Computed values

compound	method	remark	penetration transition-state energy vs. free atom [eV]	saddle-point energy for Sr permeation through the sheet, relative to bulk Sr [eV]	energy difference between the penetration transition state and an adatom on the pristine sheet, positive if the transition state is higher [eV]
one Sr atom on a free-standing trigonal-prismatic (1H) NbS2 monolayer missing one S atom from its upper face	rev-vdW-DF2	the same calculation in r2SCAN+rVV10 missed its lab check	0.53	2.11	5.64